GeBi2Po2Te2 [R-3m] by r²SCAN+D4 → magnetic moment 0.0 Bohr magnetons per atom
Be3CrMo2N6 [Cm] by r2SCAN → heat of formation -0.8 eV atom⁻¹